Computed values

Within LDA, a sheet of Bi2SSe2 (space group R-3m) (3 layers) is found to have an electron affinity of 5.44 eV.